DFT results

K<sub>2</sub>ThCu<sub>2</sub>S<sub>4</sub> in C2/m, P = 6 GPa by PET-OMat-S+D3(BJ) (machine-learned potential) (remark: without LO-TO splitting) => top zone-centre optical mode 342 cm⁻¹